Relaxed structures from a DFT study of the aqueous oxidation of the Ge-Si bond of Ge(OH)3-SiH3 (a cluster model of SiGe) by peracetic acid; 3 further explicit waters, multistep oxidation

They can include metastable forms and fragments. Learned potentials proposed many of the starting structures.

An intermediate (2 C, 1 Ge, 16 H, 9 O and 1 Si atoms, singlet), relaxed in B3LYP-D4 in a continuum of water:
29
pbc="F F F"
O 1.397 -0.914 -3.382
Ge 0.877 -0.624 -1.677
O 0.309 -2.283 -1.231
O -0.826 0.216 -2.035
Si 2.401 0.555 -0.136
O 0.861 1.285 0.714
O -0.069 0.242 1.08
C -0.23 0.067 2.406
C 0.502 0.962 3.349
O -0.994 -0.831 2.729
O -1.758 -2.549 0.596
O -2.938 -0.975 -1.235
O -0.873 2.554 -0.937
H 2.047 -0.26 -3.687
H 0.126 -2.837 -2.009
H -1.677 -0.277 -1.709
H 3.537 0.049 -1.027
H 2.73 2.01 -0.236
H 2.706 -0.264 1.067
H -0.192 2.288 -0.27
H 0.256 2.013 3.135
H 0.224 0.702 4.376
H 1.586 0.846 3.205
H -1.526 -1.975 1.357
H -0.959 -2.528 0.02
H -2.623 -1.558 -0.489
H -3.55 -0.339 -0.832
H -0.882 1.171 -1.678
H -0.463 3.257 -1.464
